transition-state theory on HSE06-D3(BJ)//r2SCAN+rVV10 with a CCSD(T) cluster correction gives the reaction (O)2Sn(NMe2)2* + H2O → (O)2Sn(NMe2)(OH)* + HNMe2 (co-reactant's ligand exchange; following O-H* + Sn(NMe2)4 → O-Sn(NMe2)3* + HNMe2 and then O-H* + O-Sn(NMe2)3* → (O)2Sn(NMe2)2* + HNMe2; the grafted Sn is bonded to two O of the surface) on a-SiO2 slab with a surface OH concentration of 4.1 per nm² (periodic cell with a 1.45 nm² cross section) (remark: r2SCAN+rVV10 missed its lab check on barriers; one patch of a glass that a learned potential made; the products lie above the transition state) a decadic logarithm of the unimolecular rate constant (s⁻¹) for reaction of the adsorbed complex at 300 °C of 8.1 and a decadic logarithm of the unimolecular rate constant (s⁻¹) for reaction of the adsorbed complex at 400 °C of 8.8. transition-state theory with Eckart tunneling on ωB97M-V//ωB97X-D3(BJ) (ωB97X-V for some structures) predicts that the gas-phase reaction WCl5 + cyclo[OSiH2OSiH2OSiH2OSiH2] → W(OSiH2OSiH2OSiH2OSiH2Cl)Cl4 (second reactant: a molecular model of a siloxane ring of four Si; surface modeled: silica) (remark: not checked against measurements; strong spin-orbit coupling is left out) has a common logarithm of the limiting high-pressure reaction probability per collision at 100 °C of -9.9, a common logarithm of the limiting high-pressure reaction probability per collision at 200 °C of -9.2, a common logarithm of the limiting high-pressure reaction probability per collision at 300 °C of -8.6 and a common logarithm of the limiting high-pressure reaction probability per collision at 400 °C of -8.2. rev-vdW-DF2 gives SiH3SiH2SiH2 on N(CH3)2-covered, Si-terminated TaSi2(10-12) (N(CH3)2 coverage 3.9 nm⁻²) (simulation cell of 1.53 nm² in the surface plane) (remark: the surface itself rearranges; the layer rearranges into a higher form than its reference, and a lower one may exist; an adsorbed state may be short-lived) a Bader net charge Q_ads of -0.82 e, a ΔΦ_ads of 0.27 eV and a highest harmonic wavenumber of the adsorbate of 2204 cm^-1. r2SCAN+rVV10 gives a Si atom (bonded to 3 H and N) of intact adsorbed SiH3(NiPr2) on bare, unpassivated (101) surface of the anatase polymorph of TiO2 (0.86 nm⁻² coverage) a d_min(Si–H) of 1.48 Å, a Si-H bond length (max) of 1.51 Å, a Si–N bond length of 1.70 Å and a z coordinate relative to the highest non-hydrogen atom of the slab without adsorbate of 2.5 Å.